First-principles data

According to DFT-PBEsol, L10 PtCd (remark: not checked against measurements) has a total Fermi surface area, summed over both spins of 28.1 Å⁻², a Fermi velocity averaged over the Fermi surface of 11.4 ×10⁵ m/s and a DOS at E$_F$ of 0.275 states/(eV atom).
At the RPBE at r²SCAN's lattice level, a pair made of indium replacing hafnium and nitrogen replacing oxygen in monoclinic hafnium oxide (charge +3, at a 3-fold site of O, C1 symmetry, local vibrational mode: the highest of 2) (remark: its lab check passed, but had no case like this) shows a harmonic vibrational wavenumber of 1086 cm⁻¹.
At the transition-state theory on rev-vdW-DF2//r²SCAN+rVV10 (no better than guessing on published processes) level, the initial uptake of MoCl5 after the inhibitor pyrrole (100 Pa; a layer with a one-molecule gap in each cell wherever it stays) on uncovered W(110) vs. NH$_2$/NH-terminated amorphous Si$_3$N$_4$ (4.3 and 4.3 per nm² respectively) (precursor supplied at 10 Pa) (remark: this method missed its lab check on sticking probabilities; first steps on ideal surfaces, not a film's selectivity; one patch of a glass that a learned potential made; the limits are for a further step that takes 1 s or no time; the slab has a lower form; this approach missed its lab check on selectivity; uptake on Si3N4 is rough; uptake on W(110) is rough) shows a minimum log10 ratio of the uptake rate on W(110) to that on Si$_3$N$_4$ at 550 °C of -2.0 and an upper limit of the common logarithm of the uptake rate on W(110) divided by that on Si$_3$N$_4$, 550 °C of 1.4.
According to HSE06+rVV10 on r²SCAN+rVV10 geometries, Sn adatom on a free-standing 1H-WS$_2$ monolayer with two neighbouring V_S2 column vacancies, top and bottom S missing in each (remark: not checked against measurements) has a penetration barrier through the sheet from the landing site of 2.95 eV.
At the rev-vdW-DF2 level, the reaction Si3H8* → SiH3SiHSiH3* + H* on Si-terminated C54-TiSi2(111) (remark: not checked against measurements) shows a reaction energy at infinite separation of the adsorbed species of -0.36 eV.
At the r²SCAN on r²SCAN+rVV10 geometries level, the reaction Si-Si + NH3 → Si-NH2 + H-Si of one molecule with one Si-Si bond in a-Si:H supercell of composition H$_{12}$Si$_{108}$ (hydrogen atomic fraction 10%) (one typical site, d(Si–Si) = 2.36 Å, attacked Si bound to 4 Si, leaving Si to 4 Si, ∠(attacked–leaving–neighbor) = 88°, 102°, 111°) (remark: the same calculation in r2SCAN+rVV10 missed its lab check on reaction energies; a learned potential made the glass; other bonds change too; some cells of the glass have a lower form; the search may have missed a lower form) shows a ΔE$_{rxn}$ (vs. free molecule + empty glass, negative = favourable) of 2.44 eV.
At the DFT (r2SCAN) level, H interstitial in amorphous In-Ga-Zn-O (In:Ga:Zn = 2:3:1) (O-site average, local bonding environment 1 In/1 Ga/2 Zn) (remark: a learned potential made the glass; not checked against measurements) shows an E − ⟨E⟩ over O sites at q = +1 of 0.07 eV.
According to CCSD(T)//PBE0-D3(BJ), the gas-phase reaction P(NHMe)3 → PH(NHMe)2 + HN=CH2 (remark: not checked against measurements) has an enthalpy of activation at 298 K (one step) of 273.9 kJ/mol.
According to hybrid DFT (HSE06), a substitutional cobalt atom in c-silicon (charge -2, spin 3/2, about Td symmetry, nucleus: Si with 1 Co at 2.31 Å and 3 Si at 2.34 to 2.35 Å, 2.31 Å from the atom with the most spin, mean of 4 alike) (remark: sensitive to the k-mesh; rough, as it's sensitive to the k-mesh; the isotropic part lacks core polarization) has an A$_{iso}$(²⁹Si) of -2.38 MHz and an anisotropic ²⁹Si hyperfine constant b (A∥ = a + 2b) of -1.07 MHz.
According to DFT (r2SCAN), an O atom (bonded to 3 In and 1 Zn at 2.04 to 2.23 Å) in a-InZnO (In:Zn = 1:1) (defect-free, melt-quenched sample 3) (remark: such values missed their lab check; a learned potential made the glass) has an electric quadrupole coupling constant C_Q of the O-17 nucleus of 2.28 MHz and a quadrupolar asymmetry parameter η$_Q$ of 0.69.
At the harmonic transition-state theory on optB88-vdW//rev-vdW-DF2 level, the reaction HCOOH* → CHOH* + O* on Mo(111) (remark: the same calculation in rev-vdW-DF2 missed its lab check on barriers) shows a log10 k$_{fwd}$ (s⁻¹) at 200 °C of 5.8, a log10 k$_{fwd}$ (s⁻¹) at 300 °C of 7.0, a log10 k$_{fwd}$ (s⁻¹) at 400 °C of 7.9, a log10 of the reverse rate coefficient in s⁻¹ per surface site at 300 °C, for unit coverages of the reacting species of 2.5 and a log10 γ at 300 °C, γ = reaction probability per gas-surface collision of 0.0.
According to DFT (r2SCAN), sulfur-doped InP (F-43m) with a dopant concentration of 3.1×10²⁰ atoms/cm³ (1.56% of the phosphorus replaced) (regular array of uncharged dopant atoms, r2SCAN+rVV10-optimized cell of the undoped host, spin-orbit effects omitted) (remark: not checked against measurements; the Fermi level is uncertain; the sampled k-points may miss some valleys) has a penetration of the Fermi level into the conduction band of 0.847 eV.